PBEsol predicts that the (010) surface plane of monoclinic Ca4PBr5 in C2/m (d_slab = 4.2 Å) has an ionization potential of 4.74 eV.

optPBE-vdW predicts that La2YSb2 in P4/mbm has a theoretical band gap of 0.00 eV.

LDA gives CoPt3Se8 in R-3m a density of states within about 0.4 eV of the Fermi level of 0.416 states/eV per atom.

rVV10 predicts that monoclinic ordered W0.5Mo0.5STe in P2/m (remark: doubtful: the gap is so narrow that the bands may be inverted) has a hole mass (harmonic mean over directions) of 0.773 m_e.

r2SCAN predicts that substitutional indium on the lead site (In_Pb) in rhombohedral Sr4HgPb2 in R-3m (site fraction 1/8) (remark: doubtful) has a net spin moment of the cell of 0.997 μB.

HSE12s gives monoclinic Au5Zn2Al2 in C2/m a density of states within about 0.2 eV of the Fermi level of 0.217 states/eV per atom.

r2SCAN predicts that a neutral silicon vacancy defect (Vac_Si) (site 3 of 3) in tetragonal Sr2Pt3GaSi4 in P-4m2 (pure-element reservoirs, 30-atom supercell) has a formation energy of 1.44 eV.

BEEF-vdW predicts that monoclinic Au3Ag2In2 in C2/m (remark: doubtful: it includes the strain energy of another functional's geometry) has a formation energy of -0.01 eV/atom.

PBEsol predicts that substitutional nickel on the gold site (Ni_Au) in L11 AuCu (site fraction 1/16) has a substitution energy of 0.09 eV.

PET-MAD-S 1.6 (machine-learned potential) predicts that a neutral niobium vacancy defect (Vac_Nb) (site 3 of 3) in monoclinic Hf5Nb3CN7 in Pm (pure-element reservoirs, 32-atom supercell) has a formation energy of 0.51 eV.

HSE06 predicts that CaP4 in P21/c has a formation energy of -0.56 eV/atom.

r2SCAN gives a neutral scandium vacancy defect (Vac_Sc) in orthorhombic ordered In0.5Sc0.5N in Pmc2_1 (supercell size: 32 atoms) a mean outward shift of the defect site's first shell of neighbours of 0.350 Å and a largest shift of a host atom of 0.632 Å.

AM05 gives the (110) surface plane of cubic Ti2WAl in Fm-3m (d_slab = 8.9 Å) a work function of 4.05 eV.

HSE06 predicts that the (010) surface plane of orthorhombic Cd2ZnS2Te in Imm2 (d_slab = 4.2 Å) has a surface energy of 0.26 J/m2.

PBEsol predicts that substitutional arsenic on the sulfur site (As_S) in tetragonal SrCuSF in P4/nmm (site fraction 1/8) (remark: doubtful) has a net spin moment of the cell of 0.331 μB and a largest spin moment on one atom of 0.051 μB.

r2SCAN gives a neutral sulfur vacancy defect (Vac_S) in trigonal CsFeS2O8 in P-3 (supercell size: 36 atoms) (remark: not the ground state) a largest spin moment on one atom of 4.092 μB.